compound & case & method & remark & result \\
\hline
uncovered (0001) face of ruthenium & N atom (bonded to 2 C and Si, and to Ru of the surface) of intact adsorbed SiMe3(NMe2), coverage 0.99 per nm² & RPBE ΔSCF on r2SCAN+rVV10 geometries & not checked against measurements & core-level N 1s binding-energy shift (relative to N bonded to 2 C and Si in gaseous SiMe3(NMe2), after adding the adsorbate-free surface's work function) 0.53 eV \\
the gas-phase dissociative ionization e⁻ + SiBr(OMe)3 → SiBr(OMe)2⁺ + OCH3 + 2 e⁻ & - & B2GP-PLYP-D3(BJ)//ωB97X-D3(BJ) & not checked against measurements & thermochemical threshold energy at 0 K 11.72 eV \\
gaseous SiF(OH)⁻ & doublet, anion of: fluoro(hydroxo)silicon & ωB97X-D3(BJ) & more diffuse functions might bind the anion more; the ion is at best metastable & zero-point energy 0.403 eV \\
pristine C54-TiSi2(001) & reaction MoCl5 → MoCl4* + Cl* at a full inhibitor layer of acetylacetone (enol) (bound by Hacac → C5H7O2* + H*; 2.6 per nm²), less one molecule per cell,, 1.57 nm² cell & optB88-vdW//r2SCAN+rVV10 & not checked against measurements; from a constrained structure, not a true saddle; the inhibitors move aside, over an unknown barrier; the slab has a lower form & transition-state energy (relative to the separated reactants) -5.14 eV; activation barrier (from the adsorbed state) 0.22 eV; shift of the transition-state energy by the inhibitor (inhibited less uninhibited surface, each at its best site) 1.66 eV \\
TiN(001)/a-HfO2/TiN(001) stack & Ti atom (bonded to 4 N at 1.98 to 2.13 Å; 3.5 Å from the defect's centre; in the electrode's outer plane) at Al on N's site (2.6 Å into the amorphous HfO2 from the electrode's outer plane) in a stack & r2SCAN ΔSCF & atoms' shifts narrowly missed their lab check; one small model of the interface; the stack has a lower, rebuilt form; includes a wider rearrangement of the stack; atoms move off their sites & core-level Ti 2p binding-energy shift (relative to the same atom without the defect) -0.70 eV \\
the gas-phase reaction GaH2(iPr) → GaH + C3H8 & - & CCSD(T)//PBE0-D3(BJ) & not checked against measurements & reaction enthalpy at 298 K 31.7 kJ/mol \\
hydroxylated monoclinic ZrO2(-111), with 4.5 bridging OH per nm² & reaction O-H* + SiH(NMe2)3 → O-SiH(NMe2)2* + HNMe2 (first ligand exchange), 1.33 nm² cell & RPBE//r2SCAN+rVV10 & r2SCAN+rVV10 missed its lab check on barriers & transition-state energy (relative to the separated reactants) 1.37 eV; reverse barrier (from the adsorbed products) 0.60 eV; overall barrier (largest rise from any state to a later one, desorption included) 1.57 eV \\
gaseous CuCl(py) & name: chloro(pyridine)copper & ωB97M-V//ωB97X-D3(BJ) & - & C 2p share of the extra electron's orbital in the relaxed anion 69 %; N 2p share of the extra electron's orbital in the relaxed anion 26 %; root-mean-square radius of the extra electron's orbital in the relaxed anion 2.0 Å \\
the reaction Ta((CH3)3CN)(CH3NCH2)(N(CH3)2)2* → Ta((CH3)3CN)(N(CH3)2)2* + CH3NCH2* on Al-terminated Al3Ta(110) & - & RPBE//rev-vdW-DF2 & the saddle has no imaginary mode on a rigid slab & activation barrier from the adsorbed reactant 0.90 eV \\
amorphous Si3N4 with 4.3 NH2 and 4.3 NH per nm², carrying the product of Ru(chd)(CO)3 → Ru(chd)(CO)2* + CO & reaction Ru(chd)(CO)2* + H2 → Ru(chd)(CO)2(H2) (which leaves the surface), 1.16 nm² cell, gas at 10 Pa & transition-state theory on ωB97M-V//r2SCAN+rVV10 & not checked against measurements; its edge-sharing tetrahedra may be unusually reactive; one patch of a glass that a learned potential made; the slab has a lower form & log10 of the net rate per site in s⁻¹, ignoring competing reactions (150 °C) -3.9; log10 of the net rate per site in s⁻¹, ignoring competing reactions (250 °C) -2.3; log10 of the net rate per site in s⁻¹, ignoring competing reactions (350 °C) -1.3; log10 of the net rate per site in s⁻¹, ignoring competing reactions (450 °C) -0.5 \\
amorphous carbon-doped silicon oxide (SiCOH) with a methyl/Si molar ratio of one third (represented by Si30C10O55H30) & reaction Si-O + H2 → Si-H + H-O of one molecule with one Si-O bond, at one 1.6 Å bond picked as typical, with the attacked Si bonded to 4 O, and the leaving O to 2 Si at an angle of 164° to the bond & transition-state theory on r2SCAN+rVV10 & not checked against measurements; the glass is a bond-switching model; no tunnelling or back reaction & log10 of the prefactor in s⁻¹ (including the zero-point term, 900 °C) 10.8 \\
ferroelectric orthorhombic hafnium(IV) oxide & Al–H defect pair (Al_Hf–H_i), charge -2, C1 symmetry, local vibrational mode: the 3rd highest of 3 & PBEsol at r2SCAN's lattice & - & harmonic wavenumber (96-site cell, one k-point) 1066 cm-1 \\
AlN(0001) surface with three F atoms per four surface Al atoms & surface Al atom (bonded to 3 N and F; 1.8 Å below the adsorbate-free surface's top heavy atom) beside intact adsorbed HfCl4, coverage 1.00 per nm² & HSE06 ΔSCF on r2SCAN+rVV10 geometries & its lab check passed, but had no case like this; the slab has an unscreened polarization field; the slab's own field lowers the top's lines by roughly 0.55 eV against the substrate's; a bond of the surface opens & core-level Al 2p3/2 binding-energy shift (relative to the substrate's own line) 0.87 eV \\
the gas-phase reaction SiH2(NHtBu)2 + NH3 → SiH2(NH2)(NHtBu) + tBuNH2 & - & r2SCAN-D4//PBE0-D3(BJ) & not checked against measurements & reaction enthalpy at 298 K 1.7 kJ/mol \\
4H-carborundum & Si-site Ir, in its lowest form at each charge & HSE06 & not checked against measurements & transition level above valence band (0/-1) 2.36 eV; pressure coefficient of the transition level's height above the valence band (0/-1) 6 meV/GPa; pressure coefficient of the transition level's depth below the conduction band (0/-1) -3 meV/GPa \\
aqueous-phase scission of the indium–oxygen bond in In(OH)2(H2O)-OIn(OH)2(H2O) (a molecular model for In2O3) by HCl & 3 further explicit waters, etchant at 1 mol/L, its parts already together, an alternative to the lowest path found, a path on which the metal first binds the new group & PBE0-D3(BJ)/SMD//B3LYP-D4 & this method missed its lab check; the metal has fewer neighbors than in many solids, so may react far more easily than its film; the metal may hold too few waters; ωB97M-V's barriers on metals are below measured ones; forms with a further bridge, which can be much lower, were left out & Gibbs energy barrier at 25 °C (largest rise from the reactants or any minimum reached first) 35.1 kJ/mol \\